Calculated properties

Formula & Space group & Theory & Result \\
\hline
Ta2GeC & #160 & r²SCAN & unscreened plasma energy of free electrons 4.71 eV; least unscreened plasma energy over polarisations 4.41 eV; lowest plasmon 21.48 eV; plasmonic quality −ε1/ε2 at 633 nm 0.03; sunlight absorbed by an opaque piece 43 %; daylight through a 10 nm film 25 % \\
Sn2AsSe & #166 & r²SCAN+rVV10 & unscreened plasma energy of free electrons 6.13 eV; least unscreened plasma energy over polarisations 5.88 eV; lowest plasmon 1.12 eV; width of clear window above plasmon 0.02 eV; sunlight absorbed by an opaque piece 35 %; daylight through a 10 nm film 8 % \\